Computed values

Formula; Case; Functional; Remark; Work of adhesion (between the lower Ru and the RuO2) [J/m²]
hcp Ru(0001) / 3 atomic planes of O-terminated rutile RuO2(100) / hcp Ru(0001) junction; listed from the bottom up, matched at 12:5:12 surface cells, strained by up to 3%, close-packed rows parallel; PBEsol; "the same calculation in r2SCAN missed its lab check; an idealized interface; a layer is distorted or partly rebuilt; a lower structure may exist"; 3.59